Simulation summary

| formula | space group | system | method | remark | result |
|---|---|---|---|---|---|
| clean iridium (111) surface | - | ordered monolayer of the phosphonic acid C18H39O3P (R-PO(OH)2 → RPO3* + H2, R = octadecyl), 3.93 molecules per nm², 1 per cell | rev-vdW-DF2 | this kind of calculation missed its lab check; such changes were mostly too negative | Φ_coated − Φ_uncoated -1.73 eV |
| monoclinic HfO2 | P2_1/c | Ti–Si complex (TiHf–SiHf), charge +1, spin 1/2, about C1 symmetry, nucleus: Hf with 7 O at 2.01 to 2.35 Å, 2.35 Å from the atom with the most spin | PBEsol on HSE06 geometries | a lower, rearranged state exists; the isotropic part lacks core polarization | Hf-177 isotropic HFCC -15.2 MHz; axial part (A∥ − A_iso)/2 of the ¹⁷⁷Hf hyperfine tensor -0.66 MHz |
| 4H-SiC(1-100)/SiO2 interface structure | - | C atom (bonded to 1 C at 1.73 Å and 3 Si at 1.90 to 2.00 Å; bonded to the added C; 1.2 Å into the 4H-SiC from the interface) at C on Si's site (charge 0; 2.0 Å into the 4H-SiC from the interface) in a stack | r2SCAN ΔSCF on HSE06 geometries | atoms' shifts narrowly missed their lab check; one small model of the interface | EB(C 1s, with defect) − EB(C 1s, same atom without defect) 0.56 eV |
| TaB2 | P6/mmm | Na diffusing by the vacancy mechanism, on Ta's site, paired with a vacancy of Ta | r2SCAN meta-GGA | a structure wasn't relaxed in its final electronic state | Bader charge on Na in the most stable configuration 0.79 e; magnetic moment of the sodium atom in the minimum-energy configuration 0 μB; relaxation volume Ω_rel of the lowest-energy state -3.9 Å^3; shortest Na-B distance in the lowest-energy state 2.43 Å; shortest Na-Ta distance in the lowest-energy state 3.09 Å |
| gaseous SnH3(NH2) | - | name: amidotrihydridotin | G0W0@ωB97X-D3(BJ)//ωB97X-D3(BJ) | - | EB of occupied level 1 (numbered from the HOMO, degenerate levels grouped) 9.8 eV |
| amorphous ternary oxide containing gallium and zinc in a mole ratio of 5 to 1 | - | O atom (bonded to 3 Ga; 3.78 Å from the defect) at an O vacancy (charge 0; the missing O was bonded to 3 Ga; nearest metals Ga at 1.6 Å, Ga at 1.7 Å, Ga at 2.3 Å, Ga at 3.2 Å and Ga at 3.3 Å) | LAK on r2SCAN geometries | such values missed their lab check; a learned potential made the glass; includes a lasting rearrangement of the glass | NQCC C_Q for ¹⁷O 5.55 MHz |
| MoP | P-6m2 | N diffusing interstitially, in the fastest direction, within the (001) plane, under 1 bar each of NH3 and H2, as if the solution stayed dilute and no compound formed | r2SCAN + harmonic transition-state theory | not checked against measurements | log10 permeability in atoms/(m·s) at 100 °C -49.5; log10 permeability in atoms/(m·s) at 400 °C -16.9; log10 permeability in atoms/(m·s) at 800 °C -1.5 |
| reaction Co(tmeda)(CH3)Cl* + H* → Co(tmeda)Cl* + CH4* on Al/Co-terminated CoAl(110) | - | tmeda: tetramethylethylenediamine | harmonic transition-state theory on optB88-vdW//rev-vdW-DF2 | the same calculation in rev-vdW-DF2 missed its lab check on barriers; the path's real top is probably higher; only an estimate, as no saddle converged; further bonds break past the saddle | log10 of the site-normalized forward rate constant in s⁻¹ at unit coverages, 200 °C 2.1; log10 of the site-normalized forward rate constant in s⁻¹ at unit coverages, 300 °C 4.3; log10 of the site-normalized forward rate constant in s⁻¹ at unit coverages, 400 °C 5.8; log10(k_rev/s⁻¹) at 300 °C, per site at unit coverages -3.2 |
| Ge(111) with a full layer of H, one on each top Ge atom | - | etch step I(g) → I (on the site's own Ge), with none of the surface's bonds parted (the first reaction of I• near the Ge-Ge back bond of (*Ge)3GeI), 1.25 nm² cell | HSE06-D3(BJ)//r2SCAN+rVV10 | this method missed its lab check on barriers; a barrierless path may exist; a lower path may exist; another bond may react more easily; its electronic state is in doubt; semilocal DFT tends to lower or remove radicals' barriers; the saddle may be that of another motion; without the halogen atom's spin-orbit coupling | TS energy relative to separated reactants -0.06 eV |
| wurtzite AlN | P63mc | Hf on Al's site next to Zr on Al's site, charge 0, spin 1, about Cs symmetry, nucleus: N with 2 Al at 1.82 Å, 1 Hf at 2.10 Å and 1 Zr at 2.11 Å, 2.11 Å from the atom with the most spin | DD-PBE0 on HSE06 geometries | the ground state is unsure | ¹⁴N Fermi contact hyperfine constant -1.99 MHz; axial part b of the ¹⁴N hyperfine interaction (A∥ = a_iso + 2b) -1.13 MHz; ¹⁴N nuclear quadrupole coupling constant -0.64 MHz; local spin population from Voronoi analysis 0.118 electrons |
| H-terminated Si(100)-(2×1) (one H per dimer atom) | - | band of the skeletal bend at C bonded to two C and O (mixed with the rock of CH3 bonded to C; antisymmetric Ir-O stretch of O bonded to C and Ir; the 2nd highest in wavenumber of 4 such; 6 modes per cell) at the reacting site after the step Si-H* + Ir(acac)3 → Si-Ir(acac)2* + Hacac, 1.2 nm² cell | DFT (PBEsol) | not checked against measurements; the product may have lower forms | infrared intensity per cell for polarization perpendicular to the surface 1.0 km/mol |
| 4H-SiC | - | Ti–Be complex (TiSi–BeSi), in its lowest form at each charge | DD-r2SCAN | not checked against measurements | trace of the relaxation volume tensor for q = -1, EF at the VBM 5.0 Å^3; defect relaxation volume in charge state -1 at EF = E_CBM 4.6 Å^3; ∂E^f/∂ε_biax, (001) plane, tensile ε > 0, q = -1, EF = VBM -152 meV/%; minimum ∂E_form/∂ε over orientations, uniaxial tension along [100] with lateral relaxation, charge state -1, Fermi level at Ev -70 meV/%; formation energy change per unit tensile strain under [100] uniaxial stress, highest value over orientations, q = -1, EF at the valence band maximum -51 meV/% |